First-principles data

At the LDA level, Ti2As in Pnma, orthorhombic shows an electronic density of states near the Fermi level (within about 0.4 eV) of 0.860 states/eV per atom.
At the HSE06 level, a neutral Si-on-Ni antisite in SrNi2Si2N in I4/mmm (30-atom cell) shows an electronic density of states near the Fermi level (within about 0.4 eV) of 0.256 states/eV per atom.